| Crystal | Symmetry | Case | Functional | Remark | Result |
|---|---|---|---|---|---|
| Hg2Zn3S4Se | Cm | Cl substituting for S (site 3 of 4), 1 in 20 | r²SCAN | - | substitution energy 0.40 eV |
| Bi3Ca5O12 | P-62m | - | r²SCAN | - | lattice constant a 9.694 Å; lattice constant c 3.401 Å |
| (110) ZnRhRuTi surface | F-43m | thickness t = 8.5 Å | HSE06 | doubtful: it includes the strain energy of another functional's geometry | surface energy 2.20 J/m² |
| GeTe2 | I-42d | (110) surface, 8.3 Å film | SCAN | - | ionization potential 4.40 eV |